| Formula | Case | Method | Remark | Result |
|---|---|---|---|---|
| H2S on clean Ti(0001) | not dissociated, surface concentration 0.84E14 cm-2 | rev-vdW-DF2 | the same calculation in r2SCAN+rVV10 missed its lab check; the program warned about an electronic state; at best metastable, as a reacted form is lower in r2SCAN+rVV10 | electronic adsorption energy ΔE_ads, exothermic negative -1.14 eV |
| (CH3)3CNH2 on Si-terminated hexagonal MoSi2(10-11) | - | RPBE//rev-vdW-DF2 | the same calculation in rev-vdW-DF2 missed its lab check | adsorbate binding energy (negative = attractive) -0.28 eV; E_form (ref. CH4(g), NH3(g), H2(g)) 3.04 eV |
| adsorbed CO on β-Ga2O3(010) after fluorination to 2.9 terminal plus 8.7 bridging F per nm² | not dissociated, surface concentration 0.73E14 cm-2 | ωB97M-V//r2SCAN+rVV10 | not checked against measurements; the surface is metastable, as it has a lower form | electronic adsorption energy ΔE_ads, exothermic negative -0.71 eV |
| HfCp2Me2 adsorbed on amorphous HfO2 with 6.7 OH per nm² | not dissociated, surface concentration 0.84E14 cm-2 | ωB97M-V//r2SCAN+rVV10 | not checked against measurements; one small patch, and a learned potential made the glass | electronic adsorption energy ΔE_ads, exothermic negative -1.31 eV |
| SiH4_ads on molybdenum (110) | - | rev-vdW-DF2 | this method missed its lab check; some starts fell apart, so it may be short-lived | adsorbate binding energy (negative = attractive) -2.45 eV |
| SiCl4 adsorbed on amorphous InGaZnO4 with 6.9 OH per nm² | coverage 0.86 per nm², intact | HSE06-D3//r2SCAN+rVV10 | not checked against measurements; one small patch, and a learned potential made the glass; the surface is metastable, as it has a lower form; at best metastable, as a reacted form is lower in r2SCAN+rVV10 | electronic adsorption energy ΔE_ads, exothermic negative -1.27 eV |
| C2H4 on a Si(100)-(2×1) slab whose dimers each hold one OH and one H, with all OH on the same side of the row | not dissociated, surface concentration 0.85E14 cm-2 | rev-vdW-DF2//r2SCAN+rVV10 | not checked against measurements; at best metastable, as a reacted form is lower in r2SCAN+rVV10 | electronic adsorption energy ΔE_ads, exothermic negative -0.29 eV |
| C2H4 adsorbed on N/Ti-terminated TiN(100) | - | r2SCAN+rVV10//rev-vdW-DF2 | the same calculation in rev-vdW-DF2 missed its lab check | adsorbate binding energy (negative = attractive) -0.54 eV; formation energy referenced to gas-phase CH4 and H2 2.08 eV |
| HCl(ads) on NiSi2(111) with Si termination | - | optB88-vdW//rev-vdW-DF2 | the same calculation in rev-vdW-DF2 missed its lab check | adsorbate binding energy (negative = attractive) -0.23 eV |
| Ni(acac)2 adsorbed on Al/Ni-terminated NiAl(110) precovered with 1.8 acac per nm² | 1.64 nm² cell, acac: acetylacetonate | optB88-vdW//rev-vdW-DF2 | the same calculation in rev-vdW-DF2 missed its lab check on clean surfaces | adsorbate binding energy (negative = attractive) -2.05 eV; adsorption energy difference from the bare surface (positive if weaker) -0.02 eV |
| SiH3(NiPr2) adsorbate on a bare m-ZrO2(-111) slab | not dissociated, surface concentration 0.75E14 cm-2 | ωB97M-V//r2SCAN+rVV10 | not checked against measurements | electronic adsorption energy ΔE_ads, exothermic negative -1.35 eV |
| CO on amorphous SiO2 carrying OSiMe3 and OH at 2.1 and 2.1 per nm², respectively | not dissociated, surface concentration 0.69E14 cm-2 | r2SCAN+rVV10 | not checked against measurements; one small patch, and a learned potential made the glass; the surface is metastable, as it has a lower form; at best metastable, as a reacted form is lower in r2SCAN+rVV10 | electronic adsorption energy ΔE_ads, exothermic negative -0.21 eV |
| HF on N/Rh(111) at an N precoverage of 6.0 atoms/nm² | cell cross-section 1.01 nm^2 | RPBE//rev-vdW-DF2 | the same calculation in rev-vdW-DF2 missed its lab check on clean surfaces; the layer rearranges into a lower form than its reference | adsorbate binding energy (negative = attractive) 0.02 eV; adsorption energy difference from the bare surface (positive if weaker) 0.07 eV |
| NH2 adsorbed on AlN(0001), with NH2 on three in four of the top Al atoms and NH3 on the rest | not dissociated, surface concentration 1.00E14 cm-2 | HSE06-D3//r2SCAN+rVV10 | not checked against measurements; the slab has an unscreened polarization field | electronic adsorption energy ΔE_ads, exothermic negative -0.18 eV |
| SiF4 adsorbed on bare Ru(0001) | coverage 0.99 per nm², intact | r2SCAN+rVV10 in VASP | this method missed its lab check | electronic adsorption energy ΔE_ads, exothermic negative -0.36 eV |
| Ta(NtBu)(NEt2)3 adsorbed on β-Si3N4(0001) with 6.0 OH and 6.0 NH per nm² | not dissociated, surface concentration 0.67E14 cm-2 | ωB97M-V//r2SCAN+rVV10 | not checked against measurements; the surface is metastable, as it has a lower form; at best metastable, as a reacted form is lower in r2SCAN+rVV10 | electronic adsorption energy ΔE_ads, exothermic negative -1.24 eV |